Within r2SCAN-D4//ωB97X-D3(BJ), gaseous Cr(CO)5(PH3) (name: pentacarbonyl(phosphine)chromium) (remark: not checked against measurements; the double hybrid and the other functionals disagree) is found to have a vertical IP of 8.19 eV and a first adiabatic ionization energy of 7.95 eV.
gaseous SbH2(NiPr2) (name: (diisopropylamido)dihydridoantimony) was studied in ωB97M-V//ωB97X-D3(BJ) (remark: not checked against measurements), where its vertical IP equals 7.72 eV.
Within CCSD(T)//ωB97X-D3(BJ), gaseous MoCpF2 (name: (cyclopentadienyl)difluoromolybdenum) (remark: not checked against measurements; a ground state's spin is unsure) is found to have a vertical IP of 7.73 eV, a first adiabatic ionization energy of 7.09 eV, an EA (vertical) of 1.13 eV and an electron affinity E(optimized neutral) − E(optimized anion) of 1.42 eV.
gaseous Nb(NtBu)F (name: (tert-butylimido)fluoroniobium) was studied in CCSD(T)//ωB97X-D3(BJ) (remark: not checked against measurements), where its vertical IP equals 7.01 eV, its first adiabatic ionization energy equals 6.79 eV and its EA (vertical) equals 1.06 eV.
gaseous Sc(NHMe)3 (name: tris(methylamido)scandium) was studied in CCSD(T)//ωB97X-D3(BJ) (remark: not checked against measurements), where its vertical IP equals 8.22 eV and its first adiabatic ionization energy equals 7.67 eV.
Within PBE0-D3(BJ)//ωB97X-D3(BJ), gaseous Hf(GeH3)(NMe2)3 (name: tris(dimethylamido)(germyl)hafnium) (remark: not checked against measurements) is found to have a vertical IP of 7.71 eV and a first adiabatic ionization energy of 7.35 eV.
Within r2SCAN-D4//ωB97X-D3(BJ), gaseous Zr(OMe)4(NHMe2) (name: (dimethylamine)tetramethoxozirconium) (remark: not checked against measurements) is found to have a vertical IP of 8.14 eV.
gaseous Cu(MeCp)2 (name: bis(methylcyclopentadienyl)copper) was studied in ωB97M-V//ωB97X-D3(BJ) (remark: not checked against measurements; spin-contaminated), where its vertical IP equals 6.96 eV.
gaseous MgH(NiPr2) (name: (diisopropylamido)hydridomagnesium) was studied in B2GP-PLYP-D3(BJ)//ωB97X-D3(BJ) (remark: not checked against measurements), where its vertical IP equals 7.28 eV and its first adiabatic ionization energy equals 6.99 eV.
gaseous Sc(NMe2)3 (name: tris(dimethylamido)scandium) was studied in ωB97M-V//ωB97X-D3(BJ) (remark: not checked against measurements), where its vertical IP equals 7.58 eV, its first adiabatic ionization energy equals 7.04 eV, its electron affinity E(optimized neutral) − E(optimized anion) equals 0.18 eV and its VDE (anion) equals 0.41 eV.